First-principles data

We ran r2SCAN+D3(BJ) on boron at the carbon position in Si4CGe3 [Pmm2, orthorhombic] (on 1 of 4 sublattice sites) (remark: doubtful: it includes the strain energy of another functional's geometry) and found that its ΔE_sub is -0.5 eV. We ran r²SCAN on sodium at the potassium position (next to 3 Bi and 6 K) in RbK2Bi [P-6m2, hexagonal] (on 1 of 12 sublattice sites) and found that its ΔE_sub is 0.0 eV. We ran r²SCAN on Li substituting for Pd (site 6 of 7) in Pd13B2 [P-1] (1 in 26) and found that its ΔE_sub is -0.7 eV. When sulfur at the selenium position in Cu2HgSnSeTe3 [Cm, monoclinic] (on 1 of 4 sublattice sites) is calculated with PET-MAD-S 1.6 (machine-learned potential), the ΔE_sub is -0.1 eV. When Te substituting for Si in BaSi2 [P4332] (1 in 16) is calculated with PET-OMat-S (machine-learned potential), the ΔE_sub is -0.3 eV. When indium at the niobium position in A15 Nb3Te (on 1 of 24 sublattice sites) is calculated with HSE06, the ΔE_sub is 2.7 eV. When As substituting for Ge in La2Rh3Ge [R-3m] (1 in 4) is calculated with PBEsol, the ΔE_sub is -0.1 eV. When hafnium at the lanthanum position in Rb3LaCl6 [R-3, rhombohedral] (on 1 of 4 sublattice sites) is calculated with PBEsol, the ΔE_sub is 3.3 eV.